amorphous multicomponent oxide with In, Ga and Zn cations in a mole ratio of 1:1:4, interstitial H (charge 0; as H on metal; nearest metals Zn at 1.8 Å, Zn at 2.0 Å, In at 2.4 Å, Zn at 2.6 Å and In at 3.0 Å); HSE06 (remark: not checked against measurements; a learned potential made the glass; the structure isn't a minimum in HSE06); ½[ε(q+1/q) − ε(q/q−1)], positive if this form is never stable, counting only the hydride at -1: 2.25 eV
InGaZnO4 in a low-density amorphous state at 5.53 g/cm³, interstitial H (charge 0; as H on metal; nearest metals Zn at 1.8 Å, Zn at 1.8 Å, Zn at 2.5 Å, Zn at 2.6 Å and Ga at 2.8 Å); HSE06 (remark: not checked against measurements; a learned potential made the glass; the structure isn't a minimum in HSE06); ½[ε(q+1/q) − ε(q/q−1)], positive if this form is never stable, counting only the hydride at -1: 2.42 eV